Crystal  Case  Functional  Remark  Result
saddle point for the gas-phase MoO₂F₂ + H₂O₂ → MoO₂(OOH)F + HF protonolysis reaction  singlet path  ωB97X-D3(BJ)  -  imaginary frequency magnitude 561 cm⁻¹; sum of Hirshfeld charges on the atoms of the first reactant -0.10 e
transition state of the gas-phase oxidative addition NbCp(CO)3 + CH3OH → NbH(CH3O)Cp(CO)3  singlet path  ωB97X-D3(BJ)  -  imaginary frequency magnitude 1309 cm⁻¹; length of the extra carbon-hydrogen bond connecting the two reaction partners 1.60 Å; Mayer bond order for the additional inter-reactant C-H bond 0.26; sum of Hirshfeld charges on the atoms of the first reactant 0.18 e
transition state of the gas-phase abstraction W((CH3)3CN)2(N(CH3)2)2 + CH3 → W(CH3C(CH2)(CH3)N)((CH3)3CN)(N(CH3)2)2 + CH4  doublet path  ωB97X-D3(BJ)  -  imaginary frequency magnitude 1860 cm⁻¹; sum of Hirshfeld charges on the atoms of the first reactant 0.03 e; excess of spin-up over spin-down electrons on the first reactant's atoms 0.52
the transition state of the gas-phase protolysis Al(N(CH3)2)3 + N2H4 → Al(N(CH3)2)2(NH2NH) + HN(CH3)2  singlet path  ωB97X-D3(BJ)  -  imaginary frequency magnitude 1394 cm⁻¹; sum of Hirshfeld charges on the atoms of the first reactant -0.06 e
transition state of the gas-phase ligand exchange RhH(CO)₄ + SiH₃N(CH₃)₂ → Rh(N(CH₃)₂)(CO)₄ + SiH₄  singlet path  ωB97X-D3(BJ)  -  imaginary frequency magnitude 163 cm⁻¹; length of the extra carbon-nitrogen bond connecting the two reaction partners 2.28 Å; Mayer bond order for the additional inter-reactant C-N bond 0.17; sum of Hirshfeld charges on the atoms of the first reactant 0.21 e
transition state of the gas-phase abstraction Ru(cymene)(chd) + OH → Ru(cyclo[CH2CHCHCHCHCH])(cymene) + H2O  doublet path; chd: 1,3-cyclohexadiene, cymene: p-cymene  ωB97X-D3(BJ)  -  imaginary frequency magnitude 109 cm⁻¹; sum of Hirshfeld charges on the atoms of the first reactant 0.03 e; excess of spin-up over spin-down electrons on the first reactant's atoms 0.15
transition state of the gas-phase ligand exchange MoH2(EtCp)2 + AlH3 → MoH3(EtCp) + AlH2(EtCp)  triplet path  ωB97X-D3(BJ)  -  imaginary frequency magnitude 138 cm⁻¹; length of the extra molybdenum-aluminum bond connecting the two reaction partners 2.70 Å; Mayer bond order for the additional inter-reactant Mo-Al bond 0.48; length of the extra hydrogen-aluminum bond connecting the two reaction partners 1.77 Å; Mayer bond order for the additional inter-reactant H-Al bond 0.44; sum of Hirshfeld charges on the atoms of the first reactant 0.13 e
the transition state of the gas-phase protolysis WO(OH)F3 + H2O → WO(OH)2F2 + HF  singlet path  ωB97X-D3(BJ)  -  imaginary frequency magnitude 566 cm⁻¹; sum of Hirshfeld charges on the atoms of the first reactant -0.09 e
the transition state of the gas-phase protolysis Al(CH3)2Cl + (CH3)2NNH2 → Al(CH3N(CH3)NH)(CH3)Cl + CH4  singlet path  ωB97X-D3(BJ)  -  imaginary frequency magnitude 1490 cm⁻¹; length of the extra aluminum-hydrogen bond connecting the two reaction partners 1.78 Å; Mayer bond order for the additional inter-reactant Al-H bond 0.18; sum of Hirshfeld charges on the atoms of the first reactant -0.06 e
the transition state of the gas-phase silylation InF3 + SiH2Cl2 → In(SiHCl2)F2 + HF  singlet path  ωB97X-D3(BJ)  -  imaginary frequency magnitude 654 cm⁻¹; length of the extra indium-chlorine bond connecting the two reaction partners 2.61 Å; Mayer bond order for the additional inter-reactant In-Cl bond 0.34; sum of Hirshfeld charges on the atoms of the first reactant -0.13 e
transition state of the gas-phase reaction MoO2(acac)2 + cyclo[NHSiH2NHSiH2] → MoO2(NHSiH2NHSiH2OC(CH3)(CHC(O)(CH3)))(acac)  singlet path; second reactant: a molecular model of a silazane ring of two Si; surface modeled: silicon nitride; acac: acetylacetonate  ωB97X-V  another of the model's groups binds in the highest saddle, which may lie too low  imaginary frequency magnitude 60 cm⁻¹; length of the extra oxygen-hydrogen bond connecting the two reaction partners 1.74 Å; Mayer bond order for the additional inter-reactant O-H bond 0.14; sum of Hirshfeld charges on the atoms of the first reactant 0.04 e
transition state for the gas-phase silylation reaction RhCl₃ + SiHCl₃ → Rh(SiCl₃)Cl₂ + HCl  singlet path  ωB97X-D3(BJ)  -  imaginary frequency magnitude 540 cm⁻¹; length of the extra rhodium-hydrogen bond connecting the two reaction partners 1.54 Å; Mayer bond order for the additional inter-reactant Rh-H bond 0.57; length of the extra rhodium-chlorine bond connecting the two reaction partners 2.52 Å; Mayer bond order for the additional inter-reactant Rh-Cl bond 0.42; sum of Hirshfeld charges on the atoms of the first reactant -0.35 e